| Formula | Symmetry | System | Functional | Theoretical smallest valence-to-conduction band gap at the same k-point [eV] |
|---|---|---|---|---|
| tetragonal InKTe₂ | I4/mcm | - | PBE | 1.204 |
| monoclinic Al₂O₇Si₂(001) slab | C2/c | film 8.8 angstroms in thickness | HSE06@PBE | 6.642 |
| HSi₃ | - | sheet, F substituted for the outermost H atoms | r2SCAN | 1.629 |
| rhombohedral BiSbSe₃ | R3m | sheet, 2 ML | r2SCAN+rVV10 | 0.650 |